Computed values

1. adsorbate-free Rh (111) facet, C atom (in C2H5N; bonded to 2 H and N, and to Rh of the surface) of the adsorbed product of the step NMe2* → MeN=CH2* + H* (earlier: NMe2 is adsorbed alone), adsorption density 1.01 nm⁻²: r2SCAN ΔSCF on r2SCAN+rVV10 geometries (remark: its lab check passed, but had no case like this; the product may have lower forms) C 1s core-level binding energy (CLBE, Fermi-level reference, aligned to one measured peak) 284.01 eV